crystal	method	d(Fe-P) to the leaving ligand in the reactant [Å]	total WMBO to the leaving ligand	k$_{rel}$ (relaxed force constant) of the bond undergoing dissociation [N/m]	Q$_{Bader}$(L), L = leaving ligand, reactant geometry [e]	non-ZPE-corrected dissociation energy to fragments in their unrelaxed geometries [kJ mol⁻¹]
gas-phase reaction Fe(CO)4(PEt3) → Fe(CO)4 + PEt3	PBE0-D3(BJ)	2.224	0.49	175	0.36	311
gas-phase reaction Fe(CO)4(PMe3) → Fe(CO)4 + PMe3	PBE0-D3(BJ)	2.209	0.49	184	0.36	303